Formula & Space group & System & Functional & Remark & Result \\
\hline
gas-phase ion-pair formation e⁻ + B(vinyl)3 → B(vinyl)2⁺ + C2H3⁻ + e⁻ & - & - & PBE0-D3(BJ)//ωB97X-D3(BJ) & not checked against measurements & 0 K thermochemical threshold energy 10.26 eV \\
reaction Ti(CH3CH(CH3)O)3N* → Ti(CH3CH(CH3)O)2N* + CH3CH(CH3)O* on N/Ti-terminated TiN(100) & - & - & optB88-vdW//rev-vdW-DF2 & this method puts whole depositions too far uphill & ΔE_r (each adsorbed species calculated separately) 0.73 eV \\
gaseous Fe(CO)4(NH3) & - & name: amminetetracarbonyliron & ωB97M-V//ωB97X-D3(BJ) & - & Fe 3d character of the vertically ionized orbital 61 %; C 2p character of the vertically ionized orbital 19 %; O 2p character of the vertically ionized orbital 13 %; C 2s character of the vertically ionized orbital 4 %; root-mean-square orbital radius r_rms of the electron removed by vertical ionization 1.5 Å \\
gas-phase dissociative ionization e⁻ + AlMe(SMe) → Al(SMe)⁺ + CH3 + 2 e⁻ & - & - & r2SCAN-D4//ωB97X-D3(BJ) & not checked against measurements & 0 K thermochemical threshold energy 9.86 eV \\
In-Zn-O in the amorphous phase (In:Zn at. ratio 1:3) & - & Zn atom (bonded to 4 O and 1 H; to 5 O without the defect; 1.72 Å from the defect) at an O vacancy holding two H (charge 0; as two H on metals; the missing O was bonded to 2 In and 2 Zn; nearest metals Zn at 1.9 Å, Zn at 2.3 Å, In at 2.4 Å, In at 2.6 Å and Zn at 2.7 Å) & r2SCAN & such values missed their lab check; a learned potential made the glass; includes a lasting rearrangement of the glass & ⁶⁷Zn quadrupolar coupling constant C_Q 13.7 MHz; EFG asymmetry parameter η 0.47 \\
H-covered GaN(0001), strained by −3.0% in its plane & - & reaction H* + H* → H2(g) (recombinative desorption) at two neighbouring top atoms (Ga-H and Ga-H), H on three top atoms in four, 0.99 nm² cell & r2SCAN+rVV10 & - & R(H-H) in the transition-state geometry, new bond 0.78 Å; TS bond length of the shorter of the two Ga–H bonds that are cleaved 2.37 Å; R(Ga-H) in the transition-state geometry, longer of the two bonds broken 2.39 Å; lower bound on the magnitude of the imaginary frequency at the transition state 437 1/cm \\
TaSi2 & #180 & Mn_Ta center & r2SCAN & - & partial charge on manganese from Bader analysis 0.48 e; Mn site moment, m(Mn) 2.62 μB; trace of the relaxation volume tensor -4.6 Å³; shortest manganese-silicon distance 2.55 Å; shortest manganese-tantalum distance 3.24 Å \\
the reaction H2* → 2 H* on Mo(111) & - & - & RPBE//rev-vdW-DF2 & - & activation energy from the adsorbed reactant 0.10 eV; energy of the activated complex relative to the reactant in the gas phase 0.07 eV \\
bare C54-TiSi2(001) & - & etch step HBr(g) → Br (on 1 Ti) + H (on 1 Si and 1 Ti) (HBr breaking its H-Br bond), 1.57 nm² cell & r2SCAN+rVV10 & not checked against measurements; no saddle was found; the surface is metastable, as it has a lower form & activation barrier relative to the initial state 0.00 eV \\
amorphous oxide with a metal composition of In:Ga:Zn = 1:3:2 & - & In atom (neighbours O at 2.06, 2.14, 2.24, 2.27, 2.34 and 2.46 Å; nearest metal Ga at 2.97 Å; 6.35 Å from the defect) at an O vacancy holding one H (charge 0; as H on metal; the missing O was bonded to 2 Ga and 1 Zn; nearest metals Ga at 1.7 Å, Zn at 2.0 Å, Ga at 2.8 Å, Ga at 3.3 Å and Ga at 3.3 Å) & HSE06 on r2SCAN geometries & a learned potential made the glass; it may ionize in a larger cell; this form is never the stable one in HSE06 & N_s↑ − N_s↓ in the atom's PAW sphere 0.002 electrons; p spin population ρ_p inside the atom's PAW sphere 0.000 electrons; n_d↑ − n_d↓ in the atom's PAW sphere 0.000 electrons \\
gaseous CI2⁺ & - & doublet, cation of: diiodomethylene & ωB97X-D3(BJ) & - & ZPVE 0.097 eV \\
Cl-loss channel forming WCl5⁻ in DEA to gaseous WCl6 & - & - & ωB97M-V//ωB97X-D3(BJ) & not checked against measurements & 0 K thermochemical threshold energy -1.72 eV \\